{"formula": "BaSi2", "sg": "P6/mmm", "case": "gold-for-silicon substitution (Au(Si)), 1 in 24", "xc": "DFT (PBEsol)", "substitution energy E_sub [eV]": -1.31}
{"formula": "Ba2PdAu3Zn4", "sg": "P-4m2", "case": "Hg substituting for Au (4-fold site), 1 in 12", "xc": "DFT (PBEsol)", "substitution energy E_sub [eV]": 0.52}
{"formula": "LaRh6Se8", "sg": "R-3", "case": "boron-for-selenium substitution (B(Se)) (3-fold site), 1 in 16", "xc": "hybrid DFT (HSE06)", "remark": "doubtful: it includes the strain energy of another functional's geometry", "substitution energy E_sub [eV]": 2.30}
{"formula": "WPt3", "sg": "P63/mmc", "case": "Mo substituting for W, 1 in 6", "xc": "MS1", "remark": "doubtful: it includes the strain energy of another functional's geometry", "substitution energy E_sub [eV]": -0.13}
{"formula": "NbWV2O8", "sg": "Cm", "case": "chlorine-for-oxygen substitution (Cl(O)) (site 4 of 8), 1 in 24", "xc": "hybrid DFT (HSE06)", "remark": "doubtful: it includes the strain energy of another functional's geometry", "substitution energy E_sub [eV]": 3.56}
{"formula": "Ge", "sg": "P43212", "case": "Bi substituting for Ge (site 1 of 2), 1 in 48", "xc": "SevenNet-l3i5 (machine-learned potential)", "substitution energy E_sub [eV]": 0.62}
{"formula": "YCuTe2", "sg": "P2/m", "case": "P substituting for Te (next to 2 Cu), 1 in 16", "xc": "PET-MAD-S 1.6+D3(BJ) (machine-learned potential)", "substitution energy E_sub [eV]": 0.44}
{"formula": "BaTiBi3", "sg": "P63/mmc", "case": "Rb substituting for Ba, 1 in 6", "xc": "SevenNet-l3i5 (machine-learned potential)", "substitution energy E_sub [eV]": 1.31}
{"formula": "face-centered cubic Ni", "case": "substitutional niobium dopant (Nb(Ni)), 1 in 27", "xc": "optB88-vdW", "remark": "doubtful: it includes the strain energy of another functional's geometry", "substitution energy E_sub [eV]": -0.90}
{"formula": "Ag3NO3Se", "sg": "R3c", "case": "beryllium-for-nitrogen substitution (Be(N)), 1 in 4", "xc": "DFT (PBEsol)", "substitution energy E_sub [eV]": 0.23}
{"formula": "Ta3Al2C", "sg": "P4132", "case": "N substituting for C, 1 in 4", "xc": "SCAN+rVV10", "remark": "doubtful", "substitution energy E_sub [eV]": -1.36}
{"formula": "MgTi2C", "sg": "R3m", "case": "nitrogen-for-carbon substitution (N(C)), 1 in 7", "xc": "SevenNet-l3i5 (machine-learned potential)", "substitution energy E_sub [eV]": -1.54}